SrCaCoO4 (space group P-1, triclinic)
functional: r²SCAN+U
net moment: 0.00 μB per atom

C10H15N5O4 (space group P21)
functional: r²SCAN+rVV10 shifted to the HSE06 gap
refractive index at long wavelengths: 1.72
electronic permittivity: 2.97
refractive index at 589 nm: 1.76
birefringence at long wavelengths: 0.306
birefringence at 589 nm: 0.346
Abbe number: 27

RbSe6 (space group C2/c, monoclinic)
functional: r²SCAN+rVV10
energy of formation: -0.33 eV per atom

LaIrCuIn5 (space group Imm2, orthorhombic)
functional: r²SCAN
colour CIELAB (L*): 81
colour CIELAB (a*): 1
colour CIELAB (b*): 2
colour CIELAB (C*): 2

Ti8VGa2 (space group Immm, orthorhombic)
functional: r²SCAN
electrons per atom (filled shells, Ti 3d): 2.9
band centre from the Fermi level (filled shells, Ti 3d): -1.28 eV
electrons per atom (filled shells, V 3d): 4.0
band centre from the Fermi level (filled shells, V 3d): -1.55 eV
electrons per atom (filled shells, Ga 4s): 1.2
band centre from the Fermi level (filled shells, Ga 4s): -6.80 eV

La3Mg3Ga8 (space group Immm, orthorhombic)
functional: r²SCAN
width of hyperbolic range: 0.00 eV
mean interband ε2 from 800 to 2500 nm: 43

Cu2NiF6 (space group C2/m, monoclinic)
functional: r²SCAN+U
site moments (Cu): 0.80 μB
site moments (Ni): -1.74 μB

NaBa2ReO6 (space group Fm-3m)
functional: r²SCAN
distance to the next valence band: 0.00 eV

Sc2Pd3In (space group P-3m1, trigonal)
functional: r²SCAN
plasma frequency: 4.34 eV
rms Fermi velocity: 4.84 ×10⁵ m/s
resistivity times mean free path: 13.4 ×10⁻¹⁶ Ω m²
lowest plasma frequency: 4.30 eV
highest plasma frequency: 4.44 eV
resistivity times mean free path along best axis: 13.0 ×10⁻¹⁶ Ω m²

NpTe2Br2 (space group C2/m, monoclinic)
functional: HSE06
calculated band gap: 0.50 eV

ordered Cd0.75Zn0.25F2 (space group Pm-3m, cubic)
functional: r²SCAN shifted to the HSE06 gap
onset of direct absorption at 10 per μm: 6.51 eV
direct absorption at 589 nm: 0.00 per μm
efficiency of an ideal solar cell 0.5 μm thick by direct absorption: 0.0 %

CrFe7 (space group I4/mmm, tetragonal)
functional: r²SCAN
wavelength (dip in reflectance): 390 nm
reflectance (dip in reflectance): 54 %

V3GeC2 (space group P63/mmc)
functional: r²SCAN
resistivity times mean free path along worst axis: 15.8 ×10⁻¹⁶ Ω m²

Ba2CuUO6 (space group I4/mmm, tetragonal)
functional: r²SCAN+U
energy of formation: -2.92 eV per atom

ZrMoZn4 (space group F-43m)
functional: r²SCAN
permittivity at 633 nm (ε1): 7.4
permittivity at 633 nm (ε2): 24

Ba2ZnPtO6 (space group Fm-3m, cubic)
functional: r²SCAN
colour CIELAB (L*): 40
colour CIELAB (a*): 22
colour CIELAB (b*): -9
colour CIELAB (C*): 24